Q: What does PET-OMat-S (machine-learned potential) give for ordered In0.4Al0.6P0.4Sb0.6 (R3m) (at 2 GPa)?
A: The volume is 27.5 Å³ per atom.

Task: estimate the PET-MAD-S 1.6 (machine-learned potential) result for Nb2Pd3Pt3 (C222).
Answer: bulk modulus 199 GPa

Q: What does DFT-PBEsol give for magnesium carbodiimide (R-3m) (under biaxial strain of -2% in the (0001) plane) (remark: without LO-TO splitting)?
A: The highest zone-center phonon frequency is 2166 cm⁻¹.

Task: estimate the DFT-r2SCAN result for Rb2SeCl4IBr (I4mm) (under biaxial strain of +1.2% in the (110) plane) (remark: without LO-TO splitting).
Answer: highest zone-center phonon frequency 263 cm⁻¹

Q: What does PET-OMAD-S (machine-learned potential) give for Be2SrN2 (I4/mcm) (remark: without LO-TO splitting)?
A: The highest zone-center phonon frequency is 1046 cm⁻¹.

Q: What does DFT-HSE06 give for CdZnK2STe2 (Cm) (remark: doubtful: it includes the strain energy of another functional's geometry)?
A: The energy of mixing from K2Cd2STe2 and K2Zn2STe2 in the C2/m structure is 5.921 meV/atom.

Q: What does DFT (LDA) give for ZnRuTi2 (P4/mmm)?
A: The formation energy is -0.48 eV per atom.

Task: estimate the DFT (LDA) result for SnGaMg2 (I4/mmm).
Answer: density of states within about 0.2 eV of the Fermi level 0.421 states/eV per atom and mean Fermi velocity 11.91 10⁵ m/s